Calculated properties

Q: What does r2SCAN+rVV10 give for vacancy-compensated Ho-doped Hf0.5Zr0.5O2 (monoclinic, P21/c) with 6.25% Ho on cation sites and 1.56% vacancies on O sites (zero pressure, one Hf15Zr15Ho2O63 SQS)?
A: The average effective coordination number of O is 3.4 and the average length of bonds to O is 2.137 angstrom.

Q: What does r2SCAN+rVV10 give for (cyclopentadienyl)trimethoxohafnium adsorbed on hydroxylated monoclinic ZrO2 (-111) surface with a bridging OH density of 4.5 nm⁻² (1.33 nm² supercell) (remark: includes a rearrangement of the surface)?
A: The change in the cell's dipole moment on adsorption (positive if its positive end points outward) is 0.21 e Å, the ZPVE contribution to the adsorption energy is 0.13 eV and the harmonic-limit adsorption entropy at 250 °C, 1 bar is -305 J/(mol K).

Q: What does r2SCAN+rVV10 give for the etch reaction Cu(s) + 2 Hacac(g) → Cu(acac)2(g) + H2(g) of bulk Cu (Fm-3m)?
A: The ΔE_rxn per atom removed (overall reaction) is 1.04 eV.

Task: estimate the transition-state theory on CCSD(T)//PBE0-D3(BJ) result for the gas-phase reaction HfCl3(NHMe) → HfHCl3 + HN=CH2 (remark: not checked against measurements; the saddle lies below the separated products).
Answer: log10 k∞ (s⁻¹) at 200 °C -8.4, log10 k∞ (s⁻¹) at 300 °C -4.6 and log10 k∞ (s⁻¹) at 400 °C -2.0

Q: What does scalar-relativistic Hartree-Fock give for an isolated pair of neutral Cu and La atoms (lowest electronic state found, head-on collision, by centre-of-mass energy) (remark: not checked against measurements)?
A: The internuclear separation at closest approach for E = 3 eV is 2.021 angstrom, the internuclear separation at closest approach for E = 10 eV is 1.658 angstrom, the internuclear separation at closest approach for E = 30 eV is 1.381 angstrom, the internuclear separation at closest approach for E = 100 eV is 1.099 angstrom, the internuclear separation at closest approach for E = 300 eV is 0.873 angstrom and the internuclear separation at closest approach for E = 1000 eV is 0.643 angstrom.

Q: What does HSE06 on r2SCAN geometries give for the O atom (of those within 4 Å) whose 1s level changes most at an O vacancy holding one H (charge -1; with two electrons trapped on metals) in a-In-Zn-O (cation ratio In:Zn = 1:3) (remark: such values missed their lab check; a learned potential made the glass; most sites may ionize in a larger cell; some sites include a lasting rearrangement of the glass; most sites are probably less stable than at charge +1)?
A: The average absolute ¹⁷O quadrupole coupling constant C_Q for 9 sites is 3.33 MHz, the smallest absolute ¹⁷O quadrupole coupling constant C_Q among 9 sites is 1.87 MHz, the maximum absolute nuclear quadrupole coupling constant C_Q of oxygen-17 among 9 sites is 5.96 MHz and the 1σ scatter of absolute ¹⁷O C_Q values over 9 sites is 1.58 MHz.

Q: What does HSE06 on r2SCAN geometries give for an O atom (bonded to 3 In; 3.21 Å from the defect) at an O vacancy holding one H (charge -1; as H on metal; the missing O was bonded to 3 In; nearest metals In at 1.4 Å, In at 1.9 Å, In at 2.3 Å, In at 3.1 Å and In at 3.8 Å) in amorphous In2O3 (remark: such values missed their lab check; a learned potential made the glass; metals trap two of the electrons, and in HSE06 such forms are almost never as stable as charge +1)?
A: The ¹⁷O quadrupole coupling constant (C_Q) is 4.92 MHz.

Q: What does B2GP-PLYP-D3(BJ)//ωB97X-D3(BJ) give for the gas-phase dissociative ionization e⁻ + SiH2MeCl → SiH2Me⁺ + Cl + 2 e⁻ (remark: not checked against measurements)?
A: The thermodynamic energy threshold E_thr at 0 K is 12.02 eV.

Q: What does LAK on r2SCAN geometries give for an O atom (bonded to 4 In; 2.56 Å from the defect) at an O vacancy (charge 0; the missing O was bonded to 2 In and 2 Zn; nearest metals In at 1.4 Å, Zn at 1.8 Å, Zn at 2.6 Å, In at 2.6 Å and Zn at 3.1 Å) in non-crystalline In–Ga–Zn oxide with [In]:[Ga]:[Zn] = 5:1:3 (remark: such values missed their lab check; a learned potential made the glass)?
A: The ¹⁷O quadrupole coupling constant (C_Q) is 4.42 MHz.

Q: What does scalar-relativistic MP2 give for a single gas-phase pair of neutral B and Bi atoms (lowest state identified, atoms colliding head-on, vs. initial relative kinetic energy) (remark: not checked against measurements; lacks spin-orbit coupling, which matters here)?
A: The internuclear separation at closest approach for E = 1 eV is 1.621 angstrom, the internuclear separation at closest approach for E = 3 eV is 1.535 angstrom, the internuclear separation at closest approach for E = 10 eV is 1.366 angstrom, the internuclear separation at closest approach for E = 30 eV is 1.147 angstrom and the internuclear separation at closest approach for E = 100 eV is 0.881 angstrom.

Q: What does DLPNO-CCSD(T)/CBS//B3LYP-D4 plus ωB97M-V/SMD solvation give for the aqueous reaction H2O2 + H16OSi10 (SMILES O[SiH]1[SiH]2[SiH2][SiH]3[SiH2][SiH]([SiH2]2)[SiH2][SiH]1[SiH2]3) → H2O + H16O2Si10 (SMILES O[SiH]1O[SiH]2[SiH2][SiH]3[SiH2][SiH]([SiH2]2)[SiH2][SiH]1[SiH2]3) (un-ionized molecules at 1 M in pure water, without explicit solvation) (remark: checked against only a few measurements)?
A: The ΔG at 25 °C is -504.1 kJ mol⁻¹.

Q: What does harmonic transition-state theory on rev-vdW-DF2 give for RuOF(ads) → RuO(ads) + F(ads) on Ru(0001) at an O precoverage of 7.9 nm⁻² (surface cell area 1.02 nm²) (remark: this method missed its lab check on clean surfaces' barriers; the barrier may be too high, as the path starts above the reactants' lowest state)?
A: The decadic logarithm of the forward rate coefficient in s⁻¹ at 200 °C is -0.3, the decadic logarithm of the forward rate coefficient in s⁻¹ at 300 °C is 2.1, the decadic logarithm of the forward rate coefficient in s⁻¹ at 400 °C is 3.7 and the log10 of the reverse reaction rate per site in s⁻¹ at unit coverages and 300 °C is 10.1.